| crystal | symmetry | theory | remark | mixing enthalpy with respect to R3m SnSiC$_2$ and R3m SnGeC$_2$ [meV atom⁻¹] |
|---|---|---|---|---|
| C$_6$GeSi$_2$Sn$_3$ | Cm, #8 | PBEsol | doubtful: it includes the strain energy of another functional's geometry | -3.222 |